Q: What does transition-state theory on rev-vdW-DF2//r²SCAN+rVV10 give for the reaction O-[C3H9Si]* + HfCl4 → O-HfCl3* + [C3H9Si]Cl at a full inhibitor layer of (dimethylamino)trimethylsilane (bound by SiMe3(NMe2) + H* → SiC3H9* + C2H7N; 3.4 per nm²), less one molecule per cell, on a-InGaZnO$_4$ (6.9 OH/nm²) (1.16 nm² cell, gas at 10 Pa) (remark: not checked against measurements; includes a rearrangement of the surface; one patch of a glass that a learned potential made; the slab has a lower form; with estimated vibrations)?
A: The lg(r$_{net}$ / s⁻¹) per site, competing pathways excluded, T = 150 °C is -10.8, the lg(r$_{net}$ / s⁻¹) per site, competing pathways excluded, T = 250 °C is -8.9 and the lg(r$_{net}$ / s⁻¹) per site, competing pathways excluded, T = 350 °C is -7.6.